Calculated properties

## AlIn<sub>6</sub> (space group C2/m), neutral hydrogen in an interstitial position (H<sub>i</sub>), aluminum-rich, 35 atoms/cell
LDA results
remark: doubtful: it includes the strain energy of another functional's geometry
formation energy: 0.5 eV

## TiP2S6 (space group Fdd2), neutral S vacancy (site 2 of 3), 36-atom cell, from the pure elements
r²SCAN results
formation energy: 1.5 eV

## AlGaP<sub>2</sub> (space group P-4m2), neutral phosphorus monovacancy (VP), pure-element reservoirs, 32-atom supercell
PBE results
formation energy: 3.8 eV

## M'-YTaO4 (space group P2/c), neutral Li interstitial, 24-atom cell, from the pure elements
PBEsol results
remark: doubtful: it includes the strain energy of another functional's geometry
formation energy: 0.7 eV